| Crystal | Functional | Distance to the nearest Os atom (at its lowest site) [Å] | Height above the clean surface's outermost atom (at its lowest site) [Å] | Bader charge (at its lowest site) [e] | Magnitude of its Hirshfeld spin moment (at its lowest site) [μB] | Energy in the hcp hollow less that in the fcc hollow [eV] |
|---|---|---|---|---|---|---|
| Co_1 on Os(0001) | r2SCAN+rVV10 | 2.44 | 1.82 | 0.29 | 2.11 | -0.155 |